DFT results

Within r2SCAN meta-GGA, TlTaO4 in P2/c is found to have a mass per unit volume of 9.68 g/cm³, a formation energy with respect to competing phases of -27 meV per atom and an E_coh per atom of 5.72 eV atom⁻¹.
Within r2SCAN meta-GGA, trigonal ordered Mg0.2Zn0.8S in P3m1 is found to have a mass per unit volume of 3.67 g/cm³, a formation energy with respect to competing phases of 18 meV per atom and an E_coh per atom of 3.34 eV atom⁻¹.
Within r2SCAN meta-GGA, wurtsalt ZnZrN2 in P3m1 is found to have a mass per unit volume of 6.24 g/cm³, a formation energy with respect to competing phases of -57 meV per atom and an E_coh per atom of 5.31 eV atom⁻¹.
Within r2SCAN meta-GGA, tetragonal HfGeTe in P4/nmm is found to have a mass per unit volume of 8.86 g/cm³, a formation energy with respect to competing phases of -25 meV per atom, an E_coh per atom of 4.96 eV atom⁻¹ and a D(E_F) of 0.20 per eV per atom. Experiment gives it a density of 9.88 g/cm³ (tetragonal, X-ray density).